Simulation summary

When Mg3Ta2O8 (Cmce, No. 64) is calculated with DFT (r2SCAN), the rms vibrational amplitude of Mg in the a direction at 298 K is 0.072 Å, the b-axis RMS displacement of Mg at 298 K is 0.080 Å, the square root of the c-axis mean-square displacement (MSD) of Mg at 298 K is 0.074 Å, the rms vibrational amplitude of Ta in the a direction at 298 K is 0.066 Å, the b-axis RMS displacement of Ta at 298 K is 0.062 Å and the square root of the c-axis mean-square displacement (MSD) of Ta at 298 K is 0.061 Å. When Cu(AsF6)F (Imma, No. 74) is calculated with DFT (r2SCAN), the rms vibrational amplitude of Cu in the a direction at 298 K is 0.084 Å, the b-axis RMS displacement of Cu at 298 K is 0.127 Å, the square root of the c-axis mean-square displacement (MSD) of Cu at 298 K is 0.141 Å, the rms vibrational amplitude of As in the a direction at 298 K is 0.116 Å, the b-axis RMS displacement of As at 298 K is 0.138 Å and the square root of the c-axis mean-square displacement (MSD) of As at 298 K is 0.154 Å. When GdZnSn2 (P4/nmm) is calculated with DFT (r2SCAN), the square root of the c-axis mean-square displacement (MSD) of Gd at 298 K is 0.096 Å, the Gd RMS displacement ⊥ c at 298 K is 0.090 Å, the square root of the c-axis mean-square displacement (MSD) of Zn at 298 K is 0.143 Å, the Zn RMS displacement ⊥ c at 298 K is 0.188 Å, the square root of the c-axis mean-square displacement (MSD) of Sn at 298 K is 0.212 Å and the Sn RMS displacement ⊥ c at 298 K is 0.092 Å. We ran r2SCAN+U on AlVO3 (P-1, No. 2) and found that its rms vibrational amplitude of Al in the a direction at 298 K is 0.057 Å, its b-axis RMS displacement of Al at 298 K is 0.058 Å, its square root of the c-axis mean-square displacement (MSD) of Al at 298 K is 0.059 Å, its rms vibrational amplitude of V in the a direction at 298 K is 0.055 Å, its b-axis RMS displacement of V at 298 K is 0.056 Å and its square root of the c-axis mean-square displacement (MSD) of V at 298 K is 0.056 Å. When Sc2V3O8 (P-1, No. 2) is calculated with r2SCAN+U, the rms vibrational amplitude of Sc in the a direction at 298 K is 0.065 Å, the b-axis RMS displacement of Sc at 298 K is 0.062 Å, the square root of the c-axis mean-square displacement (MSD) of Sc at 298 K is 0.061 Å, the rms vibrational amplitude of V in the a direction at 298 K is 0.061 Å, the b-axis RMS displacement of V at 298 K is 0.061 Å and the square root of the c-axis mean-square displacement (MSD) of V at 298 K is 0.061 Å. When sodium iron double molybdate (C2/c, No. 15) is calculated with r2SCAN+U, the rms vibrational amplitude of Na in the a direction at 298 K is 0.171 Å, the b-axis RMS displacement of Na at 298 K is 0.134 Å, the square root of the c-axis mean-square displacement (MSD) of Na at 298 K is 0.139 Å, the rms vibrational amplitude of Fe in the a direction at 298 K is 0.084 Å, the b-axis RMS displacement of Fe at 298 K is 0.094 Å and the square root of the c-axis mean-square displacement (MSD) of Fe at 298 K is 0.102 Å. We ran DFT (r2SCAN) on Gd2NCl3 (Pbcn) and found that its rms vibrational amplitude of Cl in the a direction at 298 K is 0.145 Å, its b-axis RMS displacement of Cl at 298 K is 0.126 Å and its square root of the c-axis mean-square displacement (MSD) of Cl at 298 K is 0.120 Å. When MgZrPd2Sb2 (I-42d, No. 122) is calculated with DFT (r2SCAN), the square root of the c-axis mean-square displacement (MSD) of Sb at 298 K is 0.074 Å and the Sb RMS displacement ⊥ c at 298 K is 0.074 Å. We ran DFT (r2SCAN) on CaPt5 (P6/mmm, No. 191) and found that its square root of the c-axis mean-square displacement (MSD) of Ca at 298 K is 0.179 Å, its Ca RMS displacement ⊥ c at 298 K is 0.097 Å, its square root of the c-axis mean-square displacement (MSD) of Pt at 298 K is 0.064 Å and its Pt RMS displacement ⊥ c at 298 K is 0.083 Å. We ran DFT (r2SCAN) on ScGa2 (Imma) and found that its rms vibrational amplitude of Sc in the a direction at 298 K is 0.084 Å, its b-axis RMS displacement of Sc at 298 K is 0.073 Å, its square root of the c-axis mean-square displacement (MSD) of Sc at 298 K is 0.086 Å, its rms vibrational amplitude of Ga in the a direction at 298 K is 0.081 Å, its b-axis RMS displacement of Ga at 298 K is 0.099 Å and its square root of the c-axis mean-square displacement (MSD) of Ga at 298 K is 0.089 Å. We ran r2SCAN+rVV10 on BaMnSbF (P4/nmm, No. 129) and found that its square root of the c-axis mean-square displacement (MSD) of F at 298 K is 0.119 Å and its F RMS displacement ⊥ c at 298 K is 0.109 Å. We ran DFT (r2SCAN) on Ba3Co(CN)3 (P63/m, No. 176) and found that its square root of the c-axis mean-square displacement (MSD) of Ba at 298 K is 0.094 Å, its Ba RMS displacement ⊥ c at 298 K is 0.112 Å, its square root of the c-axis mean-square displacement (MSD) of Co at 298 K is 0.099 Å, its Co RMS displacement ⊥ c at 298 K is 0.091 Å, its square root of the c-axis mean-square displacement (MSD) of C at 298 K is 0.098 Å and its C RMS displacement ⊥ c at 298 K is 0.099 Å. When Co5SbO8 (C2/c, No. 15) is calculated with r2SCAN+U, the rms vibrational amplitude of O in the a direction at 298 K is 0.076 Å, the b-axis RMS displacement of O at 298 K is 0.075 Å and the square root of the c-axis mean-square displacement (MSD) of O at 298 K is 0.074 Å. When Ca2SiO4 (P21/c) is calculated with DFT (r2SCAN), the rms vibrational amplitude of O in the a direction at 298 K is 0.088 Å, the b-axis RMS displacement of O at 298 K is 0.089 Å and the square root of the c-axis mean-square displacement (MSD) of O at 298 K is 0.091 Å. When CrTiAsO6 (P-31c, No. 163) is calculated with r2SCAN+U, the square root of the c-axis mean-square displacement (MSD) of Cr at 298 K is 0.054 Å, the Cr RMS displacement ⊥ c at 298 K is 0.055 Å, the square root of the c-axis mean-square displacement (MSD) of Ti at 298 K is 0.077 Å, the Ti RMS displacement ⊥ c at 298 K is 0.055 Å, the square root of the c-axis mean-square displacement (MSD) of As at 298 K is 0.058 Å and the As RMS displacement ⊥ c at 298 K is 0.050 Å. We ran r2SCAN+rVV10 on Ba2Cu2ZrSe5 (C2/m) and found that its rms vibrational amplitude of Ba in the a direction at 298 K is 0.111 Å, its b-axis RMS displacement of Ba at 298 K is 0.092 Å, its square root of the c-axis mean-square displacement (MSD) of Ba at 298 K is 0.130 Å, its rms vibrational amplitude of Cu in the a direction at 298 K is 0.116 Å, its b-axis RMS displacement of Cu at 298 K is 0.132 Å and its square root of the c-axis mean-square displacement (MSD) of Cu at 298 K is 0.116 Å.